DFT results

Within r²SCAN, ZrHf3O2Te2 [No. 156] is found to have a compression modulus of 127 GPa. Zn3Pt2Sr [No. 191] was studied in PET-OMat-S (machine-learned potential), where its compression modulus equals 85 GPa. Within HSEsol, ZnCdSr2O2S2 [No. 156] is found to have a compression modulus of 70 GPa. Within SevenNet-l3i5 (machine-learned potential), Co6TaHf2Sc3 [No. 65] is found to have a compression modulus of 132 GPa.